| Compound | Symmetry | System | Functional | Result |
|---|---|---|---|---|
| Ca3Ni6RuB2 | Cm | spin-orbit: if heavy | r²SCAN | lowest principal resistivity ρ_min at room temperature (phonon scattering only) 46.72 μΩ-cm; ratio of the largest to the smallest principal resistivity 1.52; phonon-limited resistivity at 77 K from the Ziman formula (r2SCAN, including any spin-orbit correction) 7.98 μΩ-cm; relative increase in electron-phonon resistivity with temperature at room temperature in r²SCAN (spin-orbit correction included, if any) 0.383 % per K; r2SCAN Drude scattering time τ of electrons at room temperature, including any SOC correction 11.7 fs; ωp (r2SCAN + SOC correction, if any) 2.67 eV |
| Fe2Si3 | P-3m1 | - | r²SCAN | lowest principal resistivity ρ_min at room temperature (phonon scattering only) 17.76 μΩ-cm |
| ScTi2N | Cmmm | - | r²SCAN | lowest principal resistivity ρ_min at room temperature (phonon scattering only) 26.67 μΩ-cm |
| antiperovskite Ti3InC | Pm-3m | - | r²SCAN | lowest principal resistivity ρ_min at room temperature (phonon scattering only) 43.34 μΩ-cm |